Calculated properties

According to RPBE on r²SCAN geometries, Rh on Ta's site in TaSi2 [P6222] (remark: not checked against measurements) has a solution energy (against bulk Rh and bulk Ta) of 0.89 eV.